cesium chromium fluoride (Cs₂CrF₅) (P4/mmm, tetragonal) by r2SCAN+rVV10 -> largest spin moment on one atom 2.524 μB
cobalt silver tin selenide (CoAg₂SnSe₄) (I4̄, tetragonal) by r2SCAN (remark: not the ground state) -> largest spin moment on one atom 2.372 μB
gadolinium orthotantalate (P2/c, monoclinic), +3% shear strain between [010] and [100] by OFR2 -> largest spin moment on one atom 6.649 μB
Mg₄MnSe₂Te₃ (Imm2, orthorhombic) by r2SCAN+rVV10 (remark: not the ground state) -> largest spin moment on one atom 4.548 μB